DFT results

two H at a single O vacancy site in InGaZnO<sub>4</sub> in the amorphous phase, E<sub>F</sub> = E<sub>C</sub>, 14 sampled sites capable of trapping electrons; HSE06 (relaxed in HSE06) (remark: a learned potential made the glass; not checked against measurements); proportion of sites with a stable charge of +2 100 %